DFT results

IrCoGe2 in Pmn2_1, +1% [010] uniaxial strain
functional: r²SCAN
calculated energy band gap: 0.00 eV